First-principles data

PdNbSi(110) surface (Pnma), t_film = 8.1 Å by r²SCAN+rVV10 -> density of states within about 0.2 eV of the Fermi level 0.625 states/eV per atom
Bi₂HgSn₂(100) surface (P1̄), t_film = 17.6 Å by DFT-r2SCAN -> density of states within about 0.2 eV of the Fermi level 0.444 states/eV per atom